DFT results

HSE06 hybrid DFT predicts that AgCr4NiS8 (F-43m) (on the lattice of AgCr4NiSe8) (remark: doubtful) has a magnetic moment per atom of 0.64 μB per atom.

SG4 gives CuAgHgSnSe4 (I-4) an enthalpy of formation of -0.22 eV/atom.

HSE06 hybrid DFT gives LaInTe2 (R3m) (+1% uniaxial strain along [11-20]) a calculated band gap of 0.98 eV.

In the lab, CuGaSe2 (I-42d) shows a formation enthalpy of -316.6 kJ/mol. optB88-vdW gives CuGaSe2 (copper gallium selenide) (P3m1) an enthalpy of formation of -0.40 eV/atom.

AK13 gives Ba3Bi2O8 (R-3m) a hole effective mass (harmonic mean over directions) of 1.128 m_0.

PET-OMat-S (machine-learned potential) gives Eu2Ag6AlGa3 (P-6m2) an enthalpy of formation of -0.27 eV/atom.

HSE06 hybrid DFT gives ScZn2 (P-62m) a lowest zone-center optical phonon frequency (negative if imaginary) of 111.6 cm-1.

vdW-DF gives MgZr3N (Pm-3m) a cell volume per atom of 19.1 Å³ per atom.

DFT (PBEsol) gives MgSn2S2Se (Immm) an enthalpy of formation of -0.72 eV/atom.

OFR2 gives Sr2PtAl2Ga (P-6m2) a cell volume per atom of 25.1 Å³ per atom.

DFT-LDA predicts that Pt2P3N (P2_1) (-1.5% uniaxial strain along [010]) has a calculated band gap of 0.22 eV.

r2SCAN+D3(BJ) predicts that C5P4 (R3c) has a density ρ of 1.573 g/cc, an average nearest-neighbor distance ⟨dNN⟩ of 1.509 angstrom, a lattice constant a of 9.955 angstrom, a length of lattice vector c of 13.58 angstrom and a mean first-shell distance ⟨R⟩ for the P site of 1.544 angstrom.

Experimentally, unstrained TiO2 (brookite, Pbca) has a band gap of 3.2 eV (direct). r2SCAN meta-GGA predicts that brookite (titania) (+2.25% shear strain between [100] and [001]) has a calculated direct gap Eg,dir of 2.739 eV.

DFT (PBEsol) gives ZrAlSb2 (Amm2) a lowest zone-center optical phonon frequency (negative if imaginary) of 86.02 cm-1, an e-ph coupling constant of 0.282 and a mean free path of electrons at 300 K of 12.68 nm.

AK13 predicts that BePb3S2Te2 (R3m) has an electron band mass of 1.14 m_0.

DFT (PBEsol) predicts that Co2RuSi2 (Fmmm) has a calculated band gap of 0.00 eV.